DFT results

According to PBE, the Cs-K-Au compound Cs4KAu5 in P3m1 has a density of 4.93 g/cm³, an energy above competing phases of 53 meV/atom and a cohesive energy of 2.16 eV/atom.